crystal  symmetry  method  distance to the next valence band [eV]
CaAs2F12  P-4m2  r2SCAN+rVV10  0.00
SnCaB2S6  R-3  r2SCAN  0.00
paraelectric LiNbO3  R-3c  r2SCAN  0.00
ZnCa2PN  P2_1/m  r2SCAN  0.58
DyPm2K3Te6  C2/m  r2SCAN+rVV10  0.00
C12H11BrN2O  P-1  r2SCAN+rVV10  0.11
C7H6N6O2  P-1  r2SCAN+rVV10  0.00
PH2F3  Cmc2_1  r2SCAN+rVV10  0.45
Ho2Te4O11  C2/c  r2SCAN  0.14
KAsO3  Pbcn  r2SCAN  0.00
ZrHTeCl  R3m  r2SCAN+rVV10  0.08
CdAl2I8  C2/m  r2SCAN+rVV10  0.05
C4H9Li2MoNO9  C2/m  r2SCAN+U+rVV10  0.07
C12H12N2O4  P-1  r2SCAN+rVV10  0.17
ZnTb2BaO5  Pnma  r2SCAN  0.00
Cs3CeAc3S8  R-3m  r2SCAN+rVV10  0.01
C4H4ClNOS  P2_1/c  r2SCAN+rVV10  0.00
CuPaS3  Cmcm  r2SCAN  0.53
Bi2PtFeZr2  I-42d  r2SCAN  0.00
Sillén-type BiBaO2Br  Cmcm  r2SCAN  0.48
Na2ZnPtO4  P2/m  r2SCAN  0.93
InRb6P3  P1  r2SCAN+rVV10  0.00
Li2Cs2P2S6  C2/m  r2SCAN+rVV10  0.19
AcCsO2  R-3m  r2SCAN  0.09